DFT results

With r2SCAN, we obtain for a Te-for-Se substitution (Te_Se) in YScSe2 in R-3m (1-in-14 replacement) a substitution energy of 1.16 eV. With HSE06+D3(BJ), we obtain for Y2H2BrI3 in P3m1 a theoretical widest gap near the Fermi level of 3.821 eV and a theoretical gap between filled and empty levels of 3.821 eV. Calculations on Sr2ZrSnO6 in P2_1/c with HSE06 yield a volume of 13.5 Å³/atom. With r²SCAN+D3(BJ)-ATM+SOC, we obtain for a La-for-Hf substitution (La_Hf) (8-fold site) in Hf5Ge3 in P6_3/mcm (1-in-20 replacement) (remark: doubtful) a substitution energy of 2.26 eV. With WC, we obtain for the Ir2AuZn3 (110) surface in P4/mmm (6.5 Å slab) a work function of 5.07 eV. Calculations on Sc2N in R-3m with LDA (remark: doubtful: it includes the strain energy of another functional's geometry) yield an energy of formation of -1.59 eV/atom. With SCAN+rVV10, we obtain for V substituting for Ti (3-fold site) in Ti4W4C5 in R3m (1 in 8) a density of states within about 0.4 eV of the Fermi level of 0.451 states/eV per atom. With r2SCAN, we obtain for CoNi4Cu3 in P3m1 an elastic constant C13 of 104.2 GPa, an elastic constant C33 of 333.8 GPa, an elastic constant C44 of 52.05 GPa, a largest spin moment on one atom of 1.959 μB and a Poisson's ratio (Hill average) of 0.328. Calculations on Ti6WAl5 in Cmmm with SevenNet-0 (machine-learned potential) (remark: without LO-TO splitting) yield a top optical phonon of 253 cm-1. With HSE06, we obtain for a Li-for-Mg substitution (Li_Mg) in Mg2Pd8Zn in Cmmm (1-in-6 replacement) a substitution energy of 1.20 eV. With r2SCAN, we obtain for the (100) surface of KSr2RuO5 in Immm (7.7 Å film) (remark: not the ground state) a net moment of 0.33 μB/atom. Calculations on Ga4SiGeSe2 in I-4 with r²SCAN+D3(BJ) yield a volume of 23.2 Å³/atom. Calculations on HfWPd2Si2 in Pmn2_1 with optB86b-vdW yield a density of states within about 0.4 eV of the Fermi level of 0.496 states/eV per atom. With PBEsol, we obtain for In2AlPSbAs in Pm a reflectance at 589 nm of 39.91 %, a refractive index at 589 nm of 4.136, an extinction coefficient at 589 nm of 1.074, a refractive index at 193 nm of 0.923 and an extinction coefficient at 193 nm of 2.321. With PBEsol, we obtain for a neutral Rh vacancy in Y2Rh3Cu in R-3m (24-atom cell, from the pure elements) a defect formation energy of 2.31 eV. Calculations on Na3LiH4Se4 in P2 with LDA yield a mean electron mass of 0.34 m_e. Calculations on NiCoRuSi2 in Pmma with PBEsol yield an energy of formation of -0.48 eV/atom. With PBEsol, we obtain for a Zr-for-Hf substitution (Zr_Hf) in Hf2VRh5 in Pbam (1-in-8 replacement) a density of states within about 0.4 eV of the Fermi level of 0.758 states/eV per atom. Calculations on Ti5In4Al in P4/mmm with SevenNet-l3i5 (machine-learned potential) (remark: without LO-TO splitting) yield a top optical phonon of 313 cm-1. With MS0, we obtain for the (010) surface of BaZnO2 in Pna21 (11.0 Å film) an electron affinity of 1.19 eV. With HSE12s, we obtain for the Pt3Ag7 (110) surface in Pmm2 (9.2 Å slab) a theoretical band gap of 0.00 eV. With r²SCAN-L, we obtain for a neutral Pd monovacancy (V_Pd) (next to 2 Nb, 8 Pd and 2 Zn) in NbPd6Zn in P4/mmm (vs. pure elements, 32 atoms/cell) (remark: doubtful: it includes the strain energy of another functional's geometry) a defect formation energy of 1.61 eV. Calculations on CrAg3Se4 in P-43m with PBEsol yield a bulk modulus of 24 GPa. With r2SCAN, we obtain for Ta4Ir4Al7Pb in I4/mmm (middle dopant pair) (remark: doubtful) an interaction energy of the pair (negative for attraction) of -0.179 eV. With HSE06, we obtain for the (010) surface of Ba2SiO4 in P21/m (5.7 Å film) a theoretical band gap of 4.38 eV. Calculations on Hf2WIrO8 in Cmm2 with HISS yield a density of states within about 0.4 eV of the Fermi level of 0.132 states/eV per atom. With HSE06, we obtain for a Ni-for-Mn substitution (Ni_Mn) in TiMo2Mn in F-43m (1-in-8 replacement) a substitution energy of -2.29 eV. With r²SCAN-L, we obtain for a neutral Ge-on-Pd antisite (Ge_Pd) in YPdZnGe2 in I-4m2 (25-atom host supercell) a density of states within about 0.4 eV of the Fermi level of 0.336 states/eV per atom. Calculations on Li6TaNbO8 in Pm with HSE06 yield a mean electron mass of 0.87 m_e. Calculations on the HfIrGe (10-10) surface in P6_3mc (11.0 Å slab) with optB88-vdW (remark: doubtful: it includes the strain energy of another functional's geometry) yield a surface energy of 1.94 J/m2. With HSE06, we obtain for the Ti2Ge (001) surface in I4/mmm (7.1 Å slab) (remark: doubtful: it includes the strain energy of another functional's geometry) a surface energy of 1.70 J/m2. Calculations on a slab cut parallel to the (010) plane of Sc2Ni2Zn (thickness ≈ 8 Å, indices referred to the ordered cell, Ir substituted for the outermost Ni) with HSE06 yield a density of states within about 0.2 eV of the Fermi level of 0.444 states/eV per atom.